Computed values

| Compound | Symmetry | System | Theory | Length of lattice vector a [Å] | b [Å] | Lattice constant c [Å] | Crystallographic density Dx [g/cm3] | Mean NN distance [Å] | Shortest In–X distance (X in the first shell) [Å] |
|---|---|---|---|---|---|---|---|---|---|
| InGaPAs | Pmm2 | -0.75% biaxial strain in the (001) plane | DFT (PBE) | 4.080 | 4.107 | 5.921 | 4.860 | 2.478 | 2.567 |